Task: estimate the harmonic transition-state theory on optB88-vdW//rev-vdW-DF2 result for the reaction Rh(Me-amd)(CO)2* → Rh(CH3NC(CH3)NCH2)(CO)2* + H* on Rh(111) precovered with 10.2 Si per nm² (1.57 nm² cell, Me-amd: N,N'-dimethylacetamidinate) (remark: the same calculation in rev-vdW-DF2 missed its lab check on clean surfaces' barriers; the surface itself rearranges; may be too fast, as any rise to the separated fragments isn't counted).
Answer: log10 kf(200 °C) in s⁻¹ -0.5, log10 kf(300 °C) in s⁻¹ 1.8 and log10 kf(400 °C) in s⁻¹ 3.5

Task: estimate the harmonic transition-state theory on RPBE//rev-vdW-DF2 result for the step 1,3-cyclohexadiene* → cyclo[CH2CHCHCHCHCH]* + H* on Mo(110) bearing a precoverage of 1.7 C6H6 per nm² (1.75 nm² cell, chd: 1,3-cyclohexadiene) (remark: may be too fast, as any rise to the separated fragments isn't counted).
Answer: log10 kf(200 °C) in s⁻¹ 10.6, log10 kf(300 °C) in s⁻¹ 11.0 and log10 kf(400 °C) in s⁻¹ 11.3

Task: estimate the harmonic transition-state theory on optB88-vdW//rev-vdW-DF2 result for CCCH2O* + O* → CCCHO* + OH* on Ir(100) (remark: the same calculation in rev-vdW-DF2 missed its lab check on barriers).
Answer: log10(kf/s⁻¹) at 200 °C, per site at unit coverages 1.1, log10(kf/s⁻¹) at 300 °C, per site at unit coverages 3.1, log10(kf/s⁻¹) at 400 °C, per site at unit coverages 4.6 and log10 of the site-normalized backward rate constant in s⁻¹ at unit coverages, 300 °C 0.1